First-principles data

Calculations on Ca2PdPtZn (space group Imm2) with r2SCAN meta-GGA yield a calculated bandgap energy of 0.00 eV.
With r2SCAN meta-GGA, we obtain for Na3Cd2NpS6 (space group C2/m) a first-neighbor distance r(Np–S) of 2.63 Å, a first-neighbor distance r(Cd–S) of 2.73 Å and a first-neighbor distance r(Na–S) of 2.85 Å.
With r2SCAN+U, we obtain for Ba3CoSn2O9 (space group P-3m1) an incompressibility of 154 GPa.
Calculations on Ho3Os4Si13 (space group Pm-3n) with r2SCAN meta-GGA yield a bare Drude plasma energy of 1.91 eV, a lowest plasmon excitation energy of 19.35 eV, a solar absorptivity of the opaque material of 53 %, a T_vis of a 10 nm film of 23 % and an absorptive part ε2 of the interband dielectric function averaged from 800 to 2500 nm of 21.